crystal; space group; system; theory; remark; result
hydrogen-terminated Si-face 4H-SiC(0001) surface (one H on each surface Si); -; band of the bend of SiH bonded to three C (8 modes per cell) at the reacting site after the step Si-H* + HfCl4 → Si-HfCl3* + HCl, 1.0 nm² cell; rev-vdW-DF2; "not checked against measurements; the product may have lower forms; less sure, as it couples to atoms that were held"; integrated IR absorption intensity per cell, polarised along the surface normal 17 km/mol
α-cristobalite SiO2 (101) with silanol number α_OH = 4.9 nm⁻² (single silanols); -; "Si atom (in a molecule with no bond to the surface; bonded to 2 N and 2 C) of intact adsorbed SiMe2(NMe2)2, coverage 0.61 per nm²"; r2SCAN ΔSCF on r2SCAN+rVV10 geometries; its lab check passed, but had no case like this; "Si 2p3/2 core ionization energy (relative to the vacuum level of the surface with no adsorbate, calibrated using one experimental peak) 106.47 eV; Si 2p3/2 binding energy shift relative to the substrate peak -2.17 eV; initial-state part of BE(Si 2p3/2) − BE(substrate Si 2p3/2) -1.75 eV; ΔBE_final(Si 2p3/2) vs. substrate peak -0.42 eV"
an extra Li atom in amorphous TiN; -; relaxed from the largest voids, mean over sites; RPBE on r2SCAN geometries; "not checked against measurements; a learned potential made the glass; the glass settled further at some sites"; formation energy with μ_Li = E(bulk Li) -0.43 eV
CH2CCH2 adsorbed on Al/Rh-terminated RhAl(110); -; -; detailed balance with unit sticking on rev-vdW-DF2; this method missed its lab check on binding energies; "log10(k_des/s⁻¹) at 200 °C 1.0; log10(k_des/s⁻¹) at 300 °C 3.8; log10(k_des/s⁻¹) at 400 °C 5.8"
bare Si(100), with buckled dimers (p(2×2)); -; "O atom (in OH; bonded to H, and to Si of the surface) of reacted SiMe3(OH) (split into C3H9Si (on Si) and OH (on Si)), coverage 0.85 per nm²"; r2SCAN+rVV10; other products may be lower; "d(O–H) 0.96 angstrom; length of the O-Si bond to the substrate 1.66 angstrom; perpendicular height above the outermost heavy atom of the adsorbate-free substrate 1.3 angstrom"
amorphous In-Ga-Zn oxide (In:Ga:Zn = 2:1:2); -; "Zn atom (bonded to 4 O; 3.59 Å from the defect) at interstitial H (charge -1; as H on metal; nearest metals Zn at 1.7 Å, In at 1.8 Å, In at 2.4 Å, In at 3.1 Å and Zn at 3.6 Å)"; DFT (r2SCAN); "not checked against measurements; a learned potential made the glass; usually not the lowest form at this charge; without the cell's charged background, about 0.2 eV higher per unit of positive charge; with the core hole its sign may differ"; "Zn 1s binding energy shift in the initial-state approximation, relative to the Zn mean in the pristine film -0.56 eV; initial-state Zn 1s core-level binding energy shift relative to the same atom in the defect-free structure -0.10 eV"
one adsorbed Mo atom on an Cu(100) substrate; -; -; transition-state theory on PBEsol with r2SCAN+rVV10's prefactor; the same calculation in r2SCAN+rVV10 missed its lab check on barriers; "site-to-site jump frequency per path along the easiest direction at 25 °C 420 s⁻¹; site-to-site jump frequency per path along the easiest direction at 100 °C 39000 s⁻¹; site-to-site jump frequency per path along the easiest direction at 250 °C 6.9e+06 s⁻¹; site-to-site jump frequency per path along the easiest direction at 400 °C 1.2e+08 s⁻¹"
hydroxylated monoclinic HfO2(-111), with 2.3 terminal OH and 2.3 bridging OH per nm²; -; "Hf atom (in C5H5Hf; bonded to 5 C, and to 3 O of the surface) of the adsorbed product of the step O-H* + (O)2Hf(C5H5)(NMe2)* → (O)3Hf(C5H5)* + HNMe2 (earlier: HfCp(NMe2)3 binds at O-H and loses NMe2 as HNMe2, then the grafted group loses NMe2 as HNMe2 to another O-H), coverage 0.76 per nm²"; HSE06 ΔSCF on r2SCAN+rVV10 geometries; "its lab check passed, but had no case like this; its calibration, in a metal, may not carry over; the product may have lower forms; less sure for a transition metal in a compound"; Hf 4f7/2 core ionization energy (relative to the vacuum level of the surface with no adsorbate, calibrated using one experimental peak) 21.21 eV
reaction 6 Ir(s) + Si2H6(g) → 2 Ir3Si(s) + 3 H2(g); -; -; optB88-vdW//rev-vdW-DF2; not checked against measurements; "ZPE-uncorrected reaction energy (electronic energies only) -3.03 eV; reaction free energy at 200 °C with each gas at 1 bar -4.03 eV; reaction free energy at 300 °C with each gas at 1 bar -4.21 eV; reaction free energy at 400 °C with each gas at 1 bar -4.39 eV"
amorphous In-Ga-Zn oxide (In:Ga:Zn = 3:1:1); -; "In atom (bonded to 5 O; 3.74 Å from the defect) at interstitial H (charge -1; as H on metal; nearest metals Zn at 1.6 Å, Zn at 1.7 Å, In at 2.6 Å, In at 2.7 Å and In at 3.5 Å)"; DFT (r2SCAN); "such values missed their lab check, which had only other elements; a learned potential made the glass; usually not the lowest form at this charge; includes a lasting rearrangement of the glass"; "nuclear quadrupole interaction constant C_Q(¹¹⁵In) -272 MHz; quadrupolar asymmetry 0.64"
reaction Al(acac)(CH3)2* → Al(acac)(CH3)* + CH3* on Al/Ir-terminated IrAl(110); -; acac: acetylacetonate; RPBE//rev-vdW-DF2; "a bond is so stretched that an adsorbate may be little more than its pieces; the reactant is unbound in this method, so this means little"; activation energy from the adsorbed reactant 0.26 eV
five-coordinate site of α-AlF3(01-12); -; reaction AlI* + 2 F* → Al vacancy + AlF2I(g) at a top Al atom (originally bonded to 5 F), 1.92 nm² cell; rev-vdW-DF2//r2SCAN+rVV10; "not checked against measurements; a state may be metastable"; etch product desorption energy 4.10 eV
gas-phase dissociation Mo(CO)4(SMe2)⁻ → Mo(CO)3(SMe2)⁻ + CO; -; -; ωB97M-V//ωB97X-D3(BJ); not checked against measurements; energy change on dissociation at 0 K 1.80 eV
cubic calcium fluoride; -; point defect N_F; hybrid DFT (HSE06); a further charge may be stable; lower limit of the stable charge states -2 e
first transition state for Si–O bond cleavage in Si(OH)3-OSiH3 (SiO2 cluster model) by HF in water; -; "6 further explicit waters, etchant at 1 mol/L, associative path; at this point: Si-F forms"; B3LYP-D4/C-PCM; -; "r(Si–O_leaving) 1.678 angstrom; imaginary-mode frequency ν_i (magnitude) 155 cm⁻¹; forming Si–F bond distance 2.188 angstrom; attack angle relative to the bond to the leaving group 174 degrees"
a-SiCN:H (39 at.% H, Si36N22C28H54); -; reaction Si-C + H2S → Si-SH + H-C of one molecule with one Si-C bond, at one 1.9 Å bond picked as typical, with the attacked Si bonded to 1 N and 3 C, and the leaving C to 1 H and 3 Si at angles of 104°, 110° and 121° to the bond, in the product; r2SCAN+rVV10; the glass is a bond-switching model; "QTAIM charge of the attacked Si center 2.71 e; Bader charge q(C) of the leaving atom -1.35 e; atoms-in-molecules (AIM) net charge of the molecule's sulfur -0.70 e; Bader charge of the transferred hydrogen -0.12 e"
the aqueous cleavage of the Ge-Si bond of Ge(OSiH3)2(SiH3)-SiH3 (a cluster model of SiGe under its native oxide) by HF2⁻; -; 3 further explicit waters, etchant at 1 mol/L, associative path; ωB97M-V/SMD//B3LYP-D4; "this method missed its lab check; rough, as its top isn't a saddle; ωB97M-V's barriers for Ge and SiGe are far above those from measured etch rates"; "effective activation Gibbs energy at 25 °C (maximum rise above the lowest preceding minimum, reactants included) 141.9 kJ/mol; log10 of the per-bond transition state theory rate in s⁻¹ at 25 °C in 1 M etchant -12.1; log10 k_Eyring (second order, per bond, k in L mol⁻¹ s⁻¹, dilute limit, 25 °C) -12.1"
the gas-phase reaction CHCl3 → CCl3 + H; -; -; a collision-limit estimate on r2SCAN-D4//PBE0-D3(BJ); not checked against measurements; "upper limit of log10 k∞ (k∞ in s⁻¹) at 200 °C -23.2; upper limit of log10 k∞ (k∞ in s⁻¹) at 300 °C -16.2; upper limit of log10 k∞ (k∞ in s⁻¹) at 400 °C -11.2"
the gas-phase dissociative ionization e⁻ + TeH(NHMe) → TeH + NHMe⁺ (rearranged) + 2 e⁻; -; -; CCSD(T)//ωB97X-D3(BJ); not checked against measurements; 0 K thermochemical threshold energy 7.86 eV
H_i in a-Ga-Zn-O (Ga:Zn = 2:1); -; charge -1, with H bonded to Zn at 1.59 Å, Zn at 1.73 Å, and 2.81 Å from the nearest O; DFT (r2SCAN); "a learned potential made the glass; this method's wavenumbers just missed their lab check"; "highest-frequency H vibrational mode (harmonic) 1683 cm⁻¹; Q_B(H) -0.39 e"
model native oxide of Cu: Cu2O(100), bridging OH coverage 5.6 per nm²; -; "bis(ethylcyclopentadienyl)ruthenium adsorbed on a full inhibitor layer of acetic acid (bound by AcOH + OH* → C2H3O2* + H2O; 5.6 per nm²), 1.43 nm² cell"; HSE06-D3(BJ)//r2SCAN+rVV10; not checked against measurements; non-dissociative adsorption energy (negative if bound) -0.65 eV
amorphous InGaO_x (In/Ga = 1/5); -; O atom (bonded to 3 Ga at 1.86 to 2.10 Å), defect-free, quenched sample 2; HSE06 on r2SCAN geometries; "such values missed their lab check; a learned potential made the glass"; ¹⁷O QCC (C_Q) 5.42 MHz
hexagonal rhenium; P6_3/mmc; Cu replacing Re at the I_2 fault, (0001) plane,; DFT (r2SCAN); -; "net atomic charge of Cu from Bader analysis, site nearest the fault plane -0.08 e; nearest-neighbour distance of Cu at the site closest to the fault plane 2.727 angstrom; net atomic charge of Cu from Bader analysis, far from the fault -0.12 e; nearest-neighbor distance of Cu far from the fault 2.711 angstrom; relaxation volume at a bulk-like site far from the fault plane -2.6 Å^3"
clean RuAl(110); -; "surface Ru atom (bonded to 6 Al and 4 Ru, and to O of the adsorbate; level with the adsorbate-free surface's top heavy atom) beside reacted SiMe3(OMe) (split into C3H9OSi (on Al and Ru) and CH3 (on Al and Ru)), coverage 1.00 per nm²"; r2SCAN+rVV10; other products may be lower; "smallest bond length d(Ru–Al) 2.53 angstrom; maximum bond distance r_max(Ru–Al) 2.65 angstrom; shortest Ru-Ru bond distance 2.92 angstrom; upper end of the Ru–Ru bond-length range 2.96 angstrom; Ru(surface)-O(adsorbate) bond distance 2.33 angstrom"
single layer of In2S3 adopting an α-In2Se3-type lattice; -; at +1% biaxial strain, uniform polarization reversal at fixed lattice, starting with the fourfold metal below and sixfold above, s is the path length over all atoms; r2SCAN+rVV10; not checked against measurements; "energy relative to the start at s = 0.3 Å 4.6 meV per 5-atom cell; energy relative to the start at s = 0.6 Å 15.0 meV per 5-atom cell; energy relative to the start at s = 0.91 Å 26.3 meV per 5-atom cell; energy relative to the start at s = 1.24 Å 32.8 meV per 5-atom cell; energy relative to the start at s = 1.52 Å 30.7 meV per 5-atom cell; energy relative to the start at s = 1.83 Å 19.2 meV per 5-atom cell"
hydroxylated monoclinic ZrO2(-111), with 4.5 bridging OH per nm²; -; -; r2SCAN+rVV10; a thin slab's edges, which may be those of its other face; "valence band maximum relative to vacuum -6.51 eV; conduction-band minimum (CBM) referenced to vacuum -2.13 eV"
c-C(CH2)CHCHCHCH/Rh(211); -; -; rev-vdW-DF2; this method missed its lab check; "adsorption energy E_ads (negative = bound) -3.72 eV; formation energy ΔE_f with respect to gaseous CH4 and H2 4.12 eV"
Li2Pd3B; P4332; r2SCAN structure; PBEsol + Boltzmann transport with a constant relaxation time; the same calculation in r2SCAN missed its lab check on Hall coefficients for a constant mean free path; low-field ordinary Hall constant at 295 K (positive if hole-like) -15.2 ×10⁻¹⁰ m³/C
adatom of O on free-standing monolayer ZrNCl (β); -; -; rev-vdW-DF2; "the same atoms are lower as another defect; such values missed their lab check"; "E(0/-2) - E_VBM 2.04 eV; E_CBM - E(0/-2) -0.12 eV; Fermi-level position of the 0/-2 charge-state transition, with the vacuum level as zero -4.84 eV"
H2Se on Ru(0001) bearing a (2×2) quarter layer of O at hcp sites; -; coverage 0.99 per nm², reacted: split into SeH (on Ru) and H (on Ru), 1 Se-H bond opened; rev-vdW-DF2; "not checked against measurements; other products may be lower"; reactive adsorption energy relative to the gas-phase molecule (negative = exothermic) -1.92 eV
bare W(110) as against amorphous SiO2 with 4.1 × 10¹⁴ OH/cm²; -; "initial uptake of HfCl4 after the inhibitor trimethoxy(phenyl)silane (100 Pa; a full layer wherever it stays), precursor at 10 Pa"; transition-state theory on rev-vdW-DF2//r2SCAN+rVV10 (no better than guessing on published processes); "this method missed its lab check on sticking probabilities; first steps on ideal surfaces, not a film's selectivity; one patch of a glass that a learned potential made; the slab has a lower form; this approach missed its lab check on selectivity; uptake on W(110) may be too high"; "log10 of the uptake rate ratio of W(110) to SiO2 at 150 °C 0.1; log10 of the uptake rate ratio of W(110) to SiO2 at 250 °C 0.4"
amorphous In-Ga-Zn oxide (In:Ga:Zn = 1:1:4); -; "O atom (bonded to 1 Ga and 2 Zn; 3.93 Å from the defect) at an O vacancy (charge 0; the missing O was bonded to 4 Zn; nearest metals Zn at 1.7 Å, Zn at 1.9 Å, Zn at 1.9 Å, Zn at 3.0 Å and In at 3.4 Å)"; HSE06 on r2SCAN geometries; "such values missed their lab check; a learned potential made the glass"; ¹⁷O QCC (C_Q) -2.86 MHz